DFT results

crystal, system, theory, remark, "greatest depth of the Ne (below the host's highest atom, negative above it) [Å]", closest approach of the projectile to any F atom [Å], closest approach of the projectile to any H atom [Å], closest approach of the projectile to any N atom [Å], closest approach of the projectile to any Si atom [Å], greatest recoil energy of any of the slab's Si atoms [eV]
reorganized amorphous Si3N4 network with fluorine and NH present, "one impact of a neutral 25 eV Ne atom, incident along the normal, on a line that passes 1.77 Å from H 0.7 Å above the top and 1.30 Å from N at the top, slab at 0 K", r2SCAN molecular dynamics, "one trajectory, not a mean; a learned potential made the glass", 0.43, 1.90, 1.64, 1.53, 1.47, 2.26